Task: estimate the r2SCAN result for TiTaN2 (P4/mmm).
Answer: elongation of the equilibrium shape 1.1, flatness of the equilibrium shape 1, share of the equilibrium shape on its main form of face 69 %, mean surface energy of the equilibrium shape 1.386 J/m², formation energy of a 5 nm particle -1.367 eV per atom and sphericity of the equilibrium shape 0.81

Q: What does r2SCAN give for Sc5Si3 (P63/mcm)?
A: The elongation of the equilibrium shape is 1, the flatness of the equilibrium shape is 1.237, the share of the equilibrium shape on its main form of face is 27 %, the mean surface energy of the equilibrium shape is 1.56 J/m², the formation energy of a 5 nm particle is -0.572 eV per atom and the sphericity of the equilibrium shape is 0.97.

Task: estimate the r2SCAN+rVV10 result for RbHgSb (P63/mmc).
Answer: elongation of the equilibrium shape 1, flatness of the equilibrium shape 1.12, mean surface energy of the equilibrium shape 0.394 J/m², formation energy of a 5 nm particle -0.342 eV per atom and sphericity of the equilibrium shape 0.94

Task: estimate the r2SCAN result for C2AS (P-42<sub>1</sub>m, tetragonal).
Answer: elongation of the equilibrium shape 1, flatness of the equilibrium shape 1.57, share of the equilibrium shape on its main form of face 63 %, mean surface energy of the equilibrium shape 1.219 J/m² and formation energy of a 5 nm particle -3.172 eV per atom

Q: What does r2SCAN+rVV10 give for cesium lead iodide dibromide (P4/mbm, tetragonal)?
A: The elongation of the equilibrium shape is 1.03, the flatness of the equilibrium shape is 1, the share of the equilibrium shape on its main form of face is 38 %, the mean surface energy of the equilibrium shape is 0.22 J/m², the formation energy of a 5 nm particle is -1.297 eV per atom and the sphericity of the equilibrium shape is 0.91.

Q: What does r2SCAN give for Ga<sub>2</sub>HfO<sub>5</sub> (Cmcm, orthorhombic)?
A: The elongation of the equilibrium shape is 1.08, the flatness of the equilibrium shape is 1.16, the share of the equilibrium shape on its main form of face is 52 %, the mean surface energy of the equilibrium shape is 1.09 J/m², the formation energy of a 5 nm particle is -2.530 eV per atom and the sphericity of the equilibrium shape is 0.878.

Q: What does r2SCAN+rVV10 give for In<sub>3</sub>S<sub>2</sub>Se<sub>2</sub> (C2/m, monoclinic)?
A: The elongation of the equilibrium shape is 1.23, the flatness of the equilibrium shape is 1.26, the share of the equilibrium shape on its main form of face is 16 %, the mean surface energy of the equilibrium shape is 0.41 J/m², the formation energy of a 5 nm particle is -0.607 eV per atom and the sphericity of the equilibrium shape is 0.93.

Task: estimate the r2SCAN result for AsNbSi (P4/nmm, tetragonal).
Answer: elongation of the equilibrium shape 1, flatness of the equilibrium shape 1.79, share of the equilibrium shape on its main form of face 37.5 %, mean surface energy of the equilibrium shape 1.44 J/m², formation energy of a 5 nm particle -0.446 eV per atom and sphericity of the equilibrium shape 0.88